{"formula": "Ba6Te2S3Se", "sg": "C2", "xc": "PBE0-1/3", "calculated minimum direct energy gap [eV]": 3.969}